Simulation summary

| Formula | Space group | Theory | Mean interband ε2 from 800 to 2500 nm |
|---|---|---|---|
| As4 Pd2 Rh2 Sr3 | P-3m1, No. 164 | r²SCAN | 16 |